Q: What does DFT (r2SCAN) give for Sc8Ni2Ir (C2/m)?
A: The magnitude of e²qQ/h at the Ir site is 277 MHz and the highest-frequency Ir NQR line is 147 MHz.

Q: What does DFT (r2SCAN) give for tetragonal GaIr$_2$Mn$_2$Ti$_2$Ge (P$\bar{4}$m2)?
A: The magnitude of e²qQ/h at the Ir site is 126 MHz and the highest-frequency Ir NQR line is 66.7 MHz.

Q: What does r2SCAN+rVV10 give for rhombohedral AuRb$_3$S$_2$ (R$\bar{3}$c)?
A: The magnitude of e²qQ/h at the Au site is 805 MHz and the highest-frequency Au NQR line is 402 MHz.

Q: What does DFT (r2SCAN) give for hexagonal Al$_2$Ir$_3$La (P6/mmm)?
A: The magnitude of e²qQ/h at the Ir site is 383 MHz and the highest-frequency Ir NQR line is 217 MHz.

Q: What does DFT (r2SCAN) give for orthorhombic Pt$_3$NiCaB (Cmmm)?
A: The magnitude of e²qQ/h at the B site is 0.308 MHz and the highest-frequency B NQR line is 0.161 MHz.

Q: What does DFT (r2SCAN) give for tetragonal IrFeY$_2$Si$_2$ (P$\bar{4}$m2)?
A: The magnitude of e²qQ/h at the Ir site is 153 MHz, the highest-frequency Ir NQR line is 76.6 MHz, the Si-site V$_{zz}$ is -0.18 ×10²¹ V/m² and the EFG asymmetry (Si) is 0.21.

Task: estimate the r2SCAN+rVV10 result for BaHgSbH (P3m1).
Answer: magnitude of e²qQ/h at the Hg site 61.8 MHz and highest-frequency Hg NQR line 30.9 MHz

Task: estimate the DFT (r2SCAN) result for monoclinic AuLaO$_3$ (P2$_1$/m).
Answer: magnitude of e²qQ/h at the Au site 244 MHz and highest-frequency Au NQR line 131 MHz

Task: estimate the DFT (r2SCAN) result for monoclinic Ga$_2$AuBa$_2$ (C2/c).
Answer: magnitude of e²qQ/h at the Au site 265 MHz and highest-frequency Au NQR line 143 MHz

Q: What does r2SCAN+rVV10 give for triclinic AuLiI$_3$ (P$\bar{1}$)?
A: The magnitude of e²qQ/h at the Au site is 427 MHz and the highest-frequency Au NQR line is 214 MHz.

Q: What does DFT (r2SCAN) give for tetragonal AuZr$_4$As (P4/mcc)?
A: The magnitude of e²qQ/h at the Au site is 154 MHz and the highest-frequency Au NQR line is 76.9 MHz.

Q: What does DFT (r2SCAN) give for monoclinic IrY$_3$Ca (P2$_1$/m)?
A: The magnitude of e²qQ/h at the Ir site is 475 MHz and the highest-frequency Ir NQR line is 245 MHz.